* SnF4(s) (I4/mmm), etch reaction SnF4(s) + 4 Htfac(g) → Sn(tfac)4(g) + 4 HF(g) (tfac = trifluoroacetylacetonate): rev-vdW-DF2//r2SCAN+rVV10 (remark: only r2SCAN+rVV10 has a lab check's verdict) ΔE_overall per atom removed 1.71 eV